Simulation summary

With r2SCANh, we obtain for Ga4CdON4 in #160 a calculated band gap of 1.41 eV.
With DFT (r2SCAN), we obtain for Ba3PtS2 (barium platinum sulfide) in #139 a calculated band gap of 1.63 eV.
With DD-r2SCANH with spin-orbit coupling, we obtain for YFe3RhAs12 (yttrium iron rhodium arsenide) in #148 a calculated band gap of 0.31 eV.
With hybrid DFT (HSE06), we obtain for polar orthorhombic ZrO2 a calculated band gap of 5.50 eV. Experiment gives ZrO2 (phase not stated) a band gap of 5.8 eV (indirect).
With DFT (r2SCAN), we obtain for Be2B4C5 in #119 a calculated band gap of 0.00 eV.
With hybrid DFT (HSE06), we obtain for Ti3Hf2GeO12 in #35 a calculated band gap of 3.73 eV.
Calculations on Ca2In4As3P in P3m1 with G0W0 with spin-orbit coupling yield a calculated band gap of 0.87 eV.
With hybrid DFT (HSE06), we obtain for BeGa2GeN4 in Pc a calculated band gap of 4.12 eV.
With DFT (r2SCAN), we obtain for YZr5N4 in C2/m a calculated band gap of 0.00 eV.
Calculations on CaMgAl4C4 (calcium magnesium aluminum carbide) in #164 with hybrid DFT (HSE06) yield a calculated band gap of 1.66 eV.
Calculations on Bi2Zn3O6 in I-43m with DFT (r2SCAN) yield a calculated band gap of 2.52 eV.
With HSE06+D3, we obtain for KZnGaAs2 (potassium zinc gallium arsenide) in #62 a calculated band gap of 0.80 eV.
Calculations on ZrSn3O8 (zirconium tin oxide) in #13 with hybrid DFT (HSE06) yield a calculated band gap of 3.92 eV.
Calculations on Mg7Pb25Se8S24 in #160 with r2SCAN+rVV10 yield a calculated band gap of 0.89 eV.
With DD-r2SCANH, we obtain for theta-AlF3 a calculated band gap of 14.68 eV. In experiments on AlF3 (R-3c), the band gap is 11.0 eV (approximate value).
Calculations on SnCdCuCs4As in #51 with hybrid DFT (HSE06) yield a calculated band gap of 0.90 eV.